Calculated properties

tetragonal O$_6$SnSr$_2$Ti [I4/m] by PBEsol (remark: doubtful: it includes the strain energy of another functional's geometry) → enthalpy of formation -2.77 eV/atom
rhombohedral HgSeSnTe [R3m] by rVV10 → volume per atom 28.9 Å^3/atom
Sn2LaTaO6 [Pmm2] by PBE → reciprocal of the direction-averaged inverse hole effective mass 0.681 m0
tetragonal O$_6$RuSr$_2$Ti [P4/mmm], (001)-plane biaxial strain: -0.8% by LDA (remark: doubtful) → max. atomic spin moment m$_s$ 0.191 μ_B
rhombohedral BBe$_2$F$_2$O$_3$Rb [R32], using the CsBe$_2$BO$_3$F$_2$ cell parameters by PBEsol → static dielectric constant 6.3
tetragonal Co$_2$Fe$_3$Mn [P4/mmm] by PET-OMat-S (machine-learned potential) → C44 120.1 GPa, Hill-averaged Poisson ratio 0.306, polycrystalline P-wave velocity 6.086 km/s, v$_t$ (polycrystal) 3.220 km/s, Θ$_D$ (elastic) 476.8 K
rhombohedral TaTi [R-3m] by PBEsol → near-Fermi-level density of states (DOS, window half-width ≈ 0.2 eV) 1.512 states/eV per atom, ⟨v$_F$⟩ 4.165 10⁵ m/s
monoclinic Pb$_3$S$_5$SeSn$_3$ [Cm], (001)-plane biaxial strain: -1.5% by PET-OMat-S (machine-learned potential) → volume per atom 26.4 Å^3/atom
orthorhombic Ge$_2$O$_7$SrV [Cmcm] by r2SCAN → max. atomic spin moment m$_s$ 1.050 μ_B
monoclinic GeIr$_2$Pt$_2$Si$_3$ [Pm], +1% [100] uniaxial strain by PET-OMAD-S (machine-learned potential) → E$_{strain}$ 1.222 meV/atom, tension-positive uniaxial stress 2.553 GPa
tetragonal ordered AlAs$_{0.5}$Sb$_{0.5}$ [P-4m2] by LDA → m$_e$* 0.12 m0
orthorhombic O$_4$TiW [Cmmm], (010)-plane biaxial strain: +3% by PBEsol → unit-cell edge length a 6.830 Å, cell parameter along the b axis 6.769 Å, unit cell dimension c 2.926 Å, ρ 7.261 g/cm^3, average distance from each atom to its closest neighbor 1.999 Å, shortest bond length from O to its first coordination sphere 1.989 Å